Calculated properties

| formula | space group | method | lattice parameter a [Å] | lattice parameter b [Å] | unit cell dimension c [Å] |
|---|---|---|---|---|---|
| Ga<sub>4</sub>AsBi<sub>3</sub> | Amm2 | PBE | 4.434 | 8.890 | 12.58 |